DFT results

Crystal  Method  F–Si distance in the transition state, breaking bond [Å]  Transition-state imaginary-mode wavenumber with immobile slab atoms, sign dropped [1/cm]  net QTAIM charge on the adsorbate in the transition state [e]  E_ZPE(TS) − E_ZPE(IS) [eV]
the reaction SiH2F2* → SiH2F* + F* on Ni/Si-terminated NiSi(010) (axes b < a < c)  rev-vdW-DF2  2.26  182  -0.51  -0.06
SiFI2* → SiI2* + F* on Si-terminated ZrSi2(021) (c < a < b)  rev-vdW-DF2  2.16  78  -0.86  -0.04